First-principles data

r2SCAN with HSE06 band edges predicts that a platinum substitutional on aluminum (PtAl) in ScAl₇N₈ (space group Cm, #8) (atomically ordered alloy, substitution at the 2a Wyckoff site, 4 neighbouring N atoms, average site–N distance 1.91 Å) has a zero phonon line (hole capture at charge -1) of 2.84 eV, a relaxation energy (hole capture at charge -1) of 0.97 eV, a mean phonon energy (hole capture at charge -1) of 47 meV, a classical barrier to nonradiative capture (hole capture at charge -1) of 0.89 eV and an emission width at 300 K (hole capture at charge -1) of 0.59 eV. rev-vdW-DF2 gives the band of the Rh-O stretch of O bonded to Mo and Rh (one mode per cell) at the reacting site after the step MoO2Cl* → MoO2* + Cl* (earlier: MoO2Cl2 dissociates at its bond to Cl) on adsorbate-free Rh(111) (simulation cell of 1.0 nm²) (remark: not checked against measurements; the product may have lower forms) an infrared intensity (per cell, field normal to the surface) of 4.7 km/mol. DD-r2SCAN gives a nitrogen vacancy defect adjacent to a hafnium substitutional on silicon (VN–HfSi) in beta-Si₃N₄ (3-coordinate N site, mean N–Si bond length 1.74 Å, spin-only moments 0 μB (charge -1) and 1 μB (charge -2), charge -1 in a higher-lying local minimum) a transition level above valence band (-1/-2) of 5.14 eV and a transition level below conduction band (-1/-2) of 1.81 eV. HISS gives a Si dangling bond (backed by three C) with N in place of the Si near the interface of SiO2 on the polar faces of 4H-SiC (model 2) (interface 1 (SiO₂ on the silicon face, (0001), of 4H-SiC), 0.8 Å into the 4H-SiC) (remark: one site in one model; not checked against measurements) a passivation reaction energy (negative if exothermic) exchanging atoms with N2 molecules and Si (Fermi level at mid-gap of 4H-SiC) of 3.33 eV. DD-PBE0 on HSE06 geometries predicts that a silver substitutional on silicon (AgSi) in 4H-SiC (4H polytype, charge -2, spin 1/2, on the hexagonal site of Si, about C1 symmetry, nucleus: C with 3 Si at 1.81 to 1.84 Å and 1 Ag at 2.15 Å, with the most spin) has an isotropic ¹³C hyperfine coupling a of 33.5 MHz, an axial ¹³C hyperfine coupling b (A∥ = a + 2b) of 28.6 MHz and a net spin on the atom (in its Voronoi cell) of 0.291 electrons. transition-state theory on r2SCAN+rVV10 predicts that a single Hf adatom at an A step (with a square microfacet) of Ag(111) (remark: this method missed its lab check on barriers; the adatom is metastable, as it's lower once it enters or rearranges the surface) has a rate per path of hopping along the step's foot (25 °C) of 1.7e+06 s⁻¹, a rate per path of hopping along the step's foot (100 °C) of 2.9e+07 s⁻¹, a rate per path of hopping along the step's foot (250 °C) of 7.4e+08 s⁻¹ and a rate per path of hopping along the step's foot (400 °C) of 4.4e+09 s⁻¹. optB88-vdW//rev-vdW-DF2 gives the reaction Mo(CH2CHCHCH2)3* → Mo(CH2CHCHCH2)2(CH2CHCHCH)* + H* on Mo(110) precovered with 11.4 O per nm² (1.75 nm² cell) (remark: the same calculation in rev-vdW-DF2 missed its lab check on clean surfaces' barriers; the layer has a lower arrangement that the search missed; a lower path may have been missed; any barrier to entering the layer is left out) an energy of the transition state relative to the gas-phase reactant of -1.32 eV. r2SCAN+rVV10 predicts that a surface Hf atom (bonded to 5 O, and to O of the adsorbate; 0.9 Å below the adsorbate-free surface's top heavy atom) beside intact adsorbed hexafluoroacetylacetone (enol) on bare m-HfO₂(001) surface (surface concentration Γ = 0.95 nm⁻²) (remark: the surface is metastable, as it has a lower form; at best metastable, as a reacted form is lower; a bond of the surface opens) has a shortest bond length Hf-O of 2.02 Å, a longest bond length Hf-O of 2.28 Å and a bond length Hf-O (to the adsorbate) of 2.16 Å. HSE06 gives an iron substitutional on gallium adjacent to a cadmium substitutional on gallium (FeGa–CdGa) in wurtzite GaN (space group P6₃mc, #186) (charge -1, spin 5/2, about Cs symmetry, nucleus: Ga with 4 N at 1.94 to 1.95 Å, 3.17 Å from the atom with the most spin, mean of 2 alike, the lower in isotropic coupling's size of 2 such) a quadrupole coupling eQVzz/h of ⁶⁹Ga of 2.52 MHz, a field-gradient asymmetry η of 0.81, a net spin on the atom (in its Voronoi cell) of 0.007 electrons, a net s spin on the atom (in its PAW sphere) of 0.002 electrons, a net p spin on the atom (in its PAW sphere) of 0.004 electrons and a net d spin on the atom (in its PAW sphere) of 0.003 electrons. r2SCAN gives Ta solute at the Σ5(310)[001] STGB in fcc Ir (Γ = 1/0.94 atoms/nm²) (remark: only its sign was checked against measurements) a Rice-Wang change in the work of separation per solute atom (negative if embrittling) (solute at its most stable site on either fracture surface) of 0.03 eV and a change in the work of separation per area (solute at its most stable site on either fracture surface) of 0.01 J/m². HSE06 gives a gallium substitutional on tin adjacent to a fluorine substitutional on oxygen (GaSn–FO) in rutile SnO₂ (charge +1, spin 1/2, about Cs symmetry, nucleus: Ga with 5 O at 1.89 to 2.18 Å, part of the defect, 2.18 Å from the atom with the most spin) a quadrupole coupling eQVzz/h of ⁶⁹Ga of 33.4 MHz, a field-gradient asymmetry η of 0.16, a net spin on the atom (in its Voronoi cell) of -0.007 electrons, a net s spin on the atom (in its PAW sphere) of -0.002 electrons, a net p spin on the atom (in its PAW sphere) of -0.004 electrons and a net d spin on the atom (in its PAW sphere) of -0.002 electrons. RPBE ΔSCF on r2SCAN+rVV10 geometries predicts that a surface Ti atom (bonded to H and 9 Ti; 0.1 Å below the adsorbate-free surface's top heavy atom; one of 2 alike) beside the adsorbed product of the step SiH4 → SiH3* + H* on bare Ti(0001) (coverage 0.84 per nm²) (remark: its lab check passed, but had no case like this; the product may have lower forms) has a core-level Ti 2p3/2 binding energy (from the Fermi level, calibrated to one measured line) of 453.74 eV and a core-level Ti 2p3/2 binding-energy shift (relative to the substrate's own line) of 0.00 eV. ωB97M-V//r2SCAN+rVV10 gives the reaction Al* + 3 F* + 3 Hdmae(g) → Al vacancy + Al(dmae)3(g) + 3 HF(g) (dmae = 2-dimethylaminoethoxide) at a top Al atom (originally bonded to 3 F and 3 O) on fluorinated α-phase Al₂O₃(0001) with 10.2 F per square nanometre (after surface restructuring, in a cell of 1.37 nm²) (remark: r2SCAN+rVV10 missed its lab check on which materials etch; the surface has many rebuilt forms, and lower ones may exist) an overall reaction energy per atom removed of 4.35 eV. PW6B95-D3(BJ)//ωB97X-D3(BJ) gives the reactant complex of the gas-phase protolysis Sn(CH3)3(OH) + H2O → Sn(CH3)2(OH)2 + CH4 (singlet) (remark: not checked against measurements) an enthalpy at 298 K relative to the separated reactants of -28.4 kJ/mol. HSE06-D3//r2SCAN+rVV10 gives HBr on AlN(101̄0) capped by one F per surface Al and one H per surface N (non-dissociative adsorption, θ = 1.08 nm⁻²) (remark: not checked against measurements) an adsorption energy (negative if bound) of -0.46 eV. r2SCAN+rVV10 gives the ligand transfer F* + Al(C2H5)3 → C2H5* + AlF(C2H5)2, which hands C2H5 to a top Hf atom (originally bonded to 6 F) on HfF₄(100) slab (cell area 1.52 nm²) (remark: not checked against measurements) an adsorption energy before reaction (negative if bound) of -1.78 eV, a reaction energy (from the separated reactants to the separated products) of 0.09 eV, a reaction energy (from the separated reactants to the adsorbed products, before desorption) of -1.98 eV, a desorption energy of the gaseous product of 2.07 eV and a reaction energy (from the separated reactants to the separated products, in the surface's lowest form found) of -0.08 eV. r2SCAN+rVV10 gives a C atom (in C9H21O3Ti; bonded to H, O and 2 C; one of 3 alike) of reacted Ti(OiPr)4 (split into C9H21O3Ti (on O and Zr) and C3H7O (on Zr)) on bare m-ZrO₂(1̄11) surface (surface concentration Γ = 0.56 nm⁻²) (remark: other products may be lower) a bond length C-H of 1.09 Å, a bond length C-O of 1.46 Å, a bond length C-C of 1.52 Å and a height above the adsorbate-free surface's top heavy atom of 2.1 Å. PBEsol on HSE06 geometries gives La on Hf's site next to a vacancy of O in HfZrO4 (space group Pc) (polar orthorhombic phase, Hf and Zr in alternate (001) planes, charge +2, spin 1/2, on the O site with 2 Hf and 1 Zr at a mean 2.11 Å, about C1 symmetry, nucleus: La with 8 O at 2.28 to 3.24 Å, part of the defect, 4.7 Å from the atom with the most spin) (remark: the defect's images may have set the spin's place) a net spin on the atom (in its Voronoi cell) of 0.014 electrons. optB88-vdW//rev-vdW-DF2 gives the reaction CHCOH* → CCOH* + H* on Al/Cu-terminated η2-CuAl(001) (axes b < c < a) (remark: not checked against measurements) a reaction energy (each species adsorbed separately) of 0.48 eV. r2SCAN+rVV10//rev-vdW-DF2 predicts that the reaction Ti(N(CH3)2)2Cl2(g) + (CH3)3CNH2(g) → TiN(s) + 1/2 CH3CH(CH3)CH3(g) + 1/2 CH3C(CH2)CH3(g) + HN(CH3)2(g) + CH3NCH2(g) + 2 HCl(g) (remark: this method missed its lab check, putting depositions too far uphill) has an electronic reaction energy of 2.21 eV, a reaction free energy with each gas at 1 bar (200 °C) of -0.06 eV, a reaction free energy with each gas at 1 bar (300 °C) of -0.45 eV and a reaction free energy with each gas at 1 bar (400 °C) of -0.85 eV. PBEsol gives the band of the Ge-O stretch of O bonded to Ge and Hf (mixed with the Hf-O stretch of O bonded to Ge and Hf; one mode per cell) at the reacting site after the step Ge-O-H* + HfCl4 → Ge-O-HfCl3* + HCl (earlier: GeCl4 binds at O-H and loses Cl as HCl, then H2O replaces the grafted group's Cl with OH, releasing HCl (three times)) on (101) surface of α-cristobalite SiO₂ with 4.9 Q³ silanols/nm² (simulation cell of 1.6 nm²) (remark: the product may have lower forms) a mean length of the stretching bonds of 1.749 Å. harmonic transition-state theory on optB88-vdW//rev-vdW-DF2 predicts that the reaction AlF2I* → AlF2* + I* on Al-terminated NiAl(100) (remark: the same calculation in rev-vdW-DF2 missed its lab check on barriers) has a log10 of the forward rate constant in s⁻¹ (200 °C) of 11.1, a log10 of the forward rate constant in s⁻¹ (300 °C) of 11.4, a log10 of the forward rate constant in s⁻¹ (400 °C) of 11.6, a log10 of the backward rate constant in s⁻¹ (300 °C, per site at unit coverages) of 10.3 and a log10 of the reaction probability per collision from the gas (300 °C) of 0.0. ωB97M-V//ωB97X-D3(BJ) gives the gas-phase reaction HfI₄ + HBr → HfBrI₃ + HI (remark: this method missed its lab check on transition metals' reaction enthalpies) a reaction enthalpy at 298 K of -15.9 kJ/mol, a Gibbs energy of reaction at 100 °C and 1 bar of -21.2 kJ/mol, a Gibbs energy of reaction at 200 °C and 1 bar of -22.6 kJ/mol, a Gibbs energy of reaction at 300 °C and 1 bar of -24.1 kJ/mol and a Gibbs energy of reaction at 400 °C and 1 bar of -25.6 kJ/mol. r2SCAN predicts that Sn on Ni's site in amorphous Ni55W45 (mean over sites) (remark: not checked against measurements; a learned potential made the glass; some hops end in hardly any well; only 1 site gave a value; sites were chosen for an easy hop of the host's atom) has a barrier to hop into a neighbouring Ni vacancy of 1.46 eV.